crystal  system  theory  remark  lower bound on log10 of the ratio of the uptake rate on Cl-terminated SiGe to that on SiO₂ at 400 °C  lower bound on log10 of the ratio of the uptake rate on Cl-terminated SiGe to that on SiO₂ at 500 °C  lower bound on log10 of the ratio of the uptake rate on Cl-terminated SiGe to that on SiO₂ at 600 °C  high end of the range of log10 uptake rate ratios for Cl-capped SiGe over SiO₂ at 400 °C  high end of the range of log10 uptake rate ratios for Cl-capped SiGe over SiO₂ at 500 °C  high end of the range of log10 uptake rate ratios for Cl-capped SiGe over SiO₂ at 600 °C
Si0.5Ge0.5(100)-(2×1), with one Cl on each dimer atom versus amorphous SiO2 with 4.1 OH per nm²  initial uptake of Si2H6 with no inhibitor, precursor at 10 Pa  transition-state theory on optB88-vdW//r2SCAN+rVV10 (no better than guessing on published processes)  r2SCAN+rVV10 missed its lab check on sticking probabilities; first steps on ideal surfaces, not a film's selectivity; one patch of a glass that a learned potential made; the limits are for a further step that takes 1 s or no time; the slab has a lower form; this approach missed its lab check on selectivity; uptake on Cl-terminated SiGe may be too low  -3.7  -3.0  -2.6  -1.0  -0.8  -0.5